DFT results

Calculations on an ordered substitutional alloy with Sn occupying 1/8 of the Si sites in silicon (Si) (Fd-3m, #227) (neutral Si<sub>7</sub>Sn supercell, space group P-43m, uniaxial tension along [111], all other stress components relaxed) with DFT (r2SCAN) yield an E<sub>strain</sub> at tensile strain ε = 15% of 208.0 meV atom⁻¹, an E<sub>strain</sub> at tensile strain ε = 17.5% of 266.8 meV atom⁻¹, an E<sub>strain</sub> at tensile strain ε = 20% of 326.1 meV atom⁻¹ and an E<sub>strain</sub> at tensile strain ε = 22.5% of 383.2 meV atom⁻¹. Calculations on the reaction O-H* + MoCl5 → O-MoCl4* + HCl at a full inhibitor layer of (tert-butyl)(dimethylamino)dimethylsilane (bound by SiMe2(tBu)(NMe2) + H* → SiC6H15* + C2H7N; 2.1 per nm²) on a-SiO<sub>2</sub> with a surface OH coverage of 4.1 per nm² (1.45 nm² supercell) with r²SCAN+rVV10 (remark: not checked against measurements; one patch of a glass that a learned potential made; the slab has a lower form) yield a transition-state energy referenced to the reactants at infinite separation of 0.59 eV, a surface reaction barrier starting from the adsorbed state of 1.29 eV, a ΔE<sub>TS</sub>, inhibited minus uninhibited surface, each at its best site of 1.00 eV, a reaction energy from the separated reactants to the adsorbed products of 0.32 eV and a reaction energy between isolated reactants and isolated products of -0.03 eV. With r²SCAN+rVV10, we obtain for monoclinic (P21/c) HfO2 with N on 3.12% of the anion sites and compensating vacancies on 1.56% of the O sites (clamped to the polar phase's (111) plane at +2% biaxial strain, in its own lowest orientation, Hf32O61N2 cell) (remark: not checked against measurements) a calculated bandgap (counting any defect levels) of 3.77 eV. With scalar-relativistic MP2, we obtain for a pair of neutral Ag and Sb atoms in vacuum (lowest state found, impact parameter b = 0, vs. E<sub>cm</sub>) (remark: not checked against measurements) a r<sub>min</sub> at 1000 eV of 0.719 angstrom. With rev-vdW-DF2, we obtain for Au single atom + V_S(top) in free-standing 1H-TaS<sub>2</sub> monolayer (as adsorbed, incident from above, supercell with 47 atoms in the sheet) a work function Φ from the vacuum level on the atom's side of 5.87 eV. With optB88-vdW//rev-vdW-DF2, we obtain for the reaction Ti(N(CH3)2)4* → Ti(N(CH3)2)3* + N(CH3)2* on Si-terminated C54-TiSi2(111) precovered with 8.8 Si per nm² (surface cell area 1.82 nm²) (remark: this method puts whole depositions too far uphill; the surface itself rearranges; the search may have missed a lower arrangement of the layer) a reaction energy with each species adsorbed separately of -0.51 eV. With rev-vdW-DF2, we obtain for the surface reaction AlHF* → AlF* + H* on the Al-terminated γ-TiAl(110) surface (remark: this method puts whole depositions too far uphill) a reaction energy with each species adsorbed separately of -0.39 eV. Calculations on Ta at the Mo(110)/TiN(111) coincidence interface with Ti-terminated TiN (solute occupying the most open Mo site, one per 0.98 nm², surface cells matched 14:13, rotated by 0.8°, TiN strained 0.2% and -2.7%) with DFT (r2SCAN) (remark: not checked against measurements; an idealized interface, with no sites tried inside the TiN) yield a dopant or impurity segregation energy, bulk Mo substitutional site as zero (negative if trapped) of 0.19 eV. With r²SCAN+rVV10, we obtain for CF<sub>4</sub> on the bare Cu<sub>2</sub>O(111) surface (molecular adsorption, coverage 0.81 nm⁻²) (remark: not checked against measurements; the surface is metastable, as it has a lower form) a binding energy to the surface (negative if bound) of -0.28 eV. With LAK, we obtain for RbCu<sub>4</sub>Se<sub>3</sub> (P4/mmm, #123) (relaxed using the r2SCAN functional) a ρ₀λ product along a (constant mean free path approximation) of 24.4 ×10⁻¹⁶ Ω m², a c-axis ρ₀λ figure of merit in the constant-mean-free-path approximation of 124 ×10⁻¹⁶ Ω m² and a product of bulk resistivity and electron mean free path ρ<sub>0λ</sub> (constant λ, conductivity averaged over directions) of 33.3 ×10⁻¹⁶ Ω m². With optB88-vdW//r²SCAN+rVV10, we obtain for the reaction Hf(NMe2)4 → C8H23HfN4* + H* (by C-H scission; Hf(NMe2)4 = tetrakis(dimethylamido)hafnium) at a full inhibitor layer of 1,3-dimethylimidazol-2-ylidene (bound by IMe → C5H7N2* + ½ H2; 3.8 per nm²) on bare Ru(0001) (1.57 nm² cell) (remark: not checked against measurements; a higher saddle may lie on the way) a transition-state energy referenced to the reactants at infinite separation of 2.19 eV, a surface reaction barrier starting from the adsorbed state of 3.06 eV and a ΔE<sub>TS</sub>, inhibited minus uninhibited surface, each at its best site of 4.92 eV. Calculations on the aqueous etch step in which water breaks the Ge-O bond of Ge(OH)<sub>3</sub>-OSi(OH)<sub>3</sub> (cluster model for SiGe oxide) (neat H₂O, associative path, 3 added explicit H₂O) with ωB97M-V/SMD//B3LYP-D4 (remark: this method missed its lab check) yield an electronic energy of the pre-reaction complex with respect to the separated reactants of -62.2 kJ/mol, a relative electronic energy of TS1 (Ge–O bond forming, separated reactants = 0) of -39.6 kJ/mol, a ΔE<sub>el</sub> (separated reactants → INT1 adduct) of -51.7 kJ/mol, a TS2 electronic energy (2 × H transfer, vs. free reactants) of -20.4 kJ/mol, an electronic energy of the addition intermediate Int2 relative to the separated-reactant asymptote of -25.1 kJ/mol and an electronic energy of TS3 (H transfer) relative to the separated reactants of -14.8 kJ/mol. With DFT (r2SCAN), we obtain for the F<sub>i</sub>-W<sub>In</sub> associate in IGZO (InGaZnO<sub>4</sub>) (P2/m, #10) (row-ordered Ga/Zn, charge state +2, at the In site coordinated by 6 O (2.17–2.23 Å)) a Bader effective charge of an individual O atom at a distance of 0.9 Å from the defect center of -1.01 e, a Bader effective charge of an individual O atom at a distance of 2.2 Å from the defect center of -1.21 e, a Bader effective charge of an individual In atom at a distance of 2.2 Å from the defect center of 1.97 e, a Bader effective charge of an individual In atom at a distance of 2.3 Å from the defect center of 1.96 e, a Bader effective charge of an individual O atom at a distance of 2.4 Å from the defect center of -1.22 e and a Bader effective charge of an individual Zn atom at a distance of 2.5 Å from the defect center of 1.39 e. Calculations on the reaction O-[C3H9Si]* + Hf(NMe2)4 → O-Hf(NMe2)3* + [C3H9Si]NMe2 (Hf(NMe2)4 = tetrakis(dimethylamido)hafnium) at a full inhibitor layer of (dimethylamino)trimethylsilane (bound by SiMe3(NMe2) + H* → SiC3H9* + C2H7N; 3.4 per nm²), less one molecule per cell, on a-TiO<sub>2</sub> with a surface OH coverage of 4.1 per nm² (1.46 nm² supercell) with r²SCAN+rVV10 (remark: an unconfirmed saddle; one patch of a glass that a learned potential made) yield a Bader charge on the reacting O atom in the transition state of -1.44 e, a Bader charge on the reacting Si atom in the transition state of 2.94 e, a Bader charge on the reacting Hf atom in the transition state of 2.44 e and a Bader charge on the reacting N atom in the transition state of -1.25 e. Calculations on vacancy-assisted Cu migration in cobalt disilicide (CoSi<sub>2</sub>) (Fm-3m, #225) (replacing cobalt, with a cobalt-site vacancy as its partner) with DFT (r2SCAN) yield a QTAIM charge of Cu in the ground-state configuration of -0.86 e, a Cu magnetic moment in the lowest-energy configuration of 0.0 Bohr magnetons, a ΔV<sub>rel</sub> (ground state) of -0.7 Å³ and a shortest Cu-Si distance in the lowest-energy state of 2.36 angstrom. With r²SCAN with a full core hole, we obtain for an O atom (neighbours Ga at 1.86 Å (which has 5 O), Ga at 1.86 Å (4 O), In at 2.26 Å (6 O), In at 2.53 Å (7 O)) in amorphous In-Ga oxide (In:Ga = 1:1) (defect-free, quenched sample 4, 1 eV broadening, energy scale calibrated to ZnO's measured peak) (remark: not checked against measurements; a learned potential made the glass) an O K-edge absorption cross section at the 1st of 3 peaks of 1.11 Mb, an O K-edge XANES peak height (absolute cross section, 2nd of 3 peaks) of 1.00 Mb and an O K-edge XANES peak cross-section (peak 3 of 3) of 0.58 Mb.